DFT results

At the DFT (r2SCAN) level, K2Tl3InBr6 in C2 (+1.5% biaxial strain in the (001) plane) shows a longest distance from Br to its first shell of neighbours of 3.387 Å and a strain normal to the (001) plane of -2.199 %.
At the HSE06+D3 level, GaBrI₂ in P1̄ shows a longest distance from Br to its first shell of neighbours of 2.288 Å.
At the DFT (r2SCAN) level, NaSr2InI2Br4 in P1 (at 0.5 GPa) (remark: doubtful: two programs disagree under PBEsol) shows a longest distance from Br to its first shell of neighbours of 3.359 Å.
At the DFT (r2SCAN) level, CdRbClBr₂ in P2₁/m (+0.75% biaxial strain parallel to (001)) shows a longest distance from Br to its first shell of neighbours of 2.941 Å and a strain normal to the (001) plane of -0.688 %.